Simulation summary

The reaction AsH3(g) + H* → AsH2* + H2(g) (exchange with a surface group; the two bonds swap partners) at a surface Sn atom next to Ge on H/Ge(001)-(2×1) (in-plane supercell area 2.56 nm²) was studied in r²SCAN+rVV10, where its d(As–Sn) at the TS (bond formed) equals 3.14 angstrom, its d(H–H) at the TS (bond formed) equals 0.93 angstrom, its transition-state interatomic distance of the As–H bond broken in the reaction equals 1.84 angstrom, its transition-state interatomic distance of the Sn–H bond broken in the reaction equals 2.07 angstrom and its lower bound on ν_imag at the transition state equals 708 1/cm.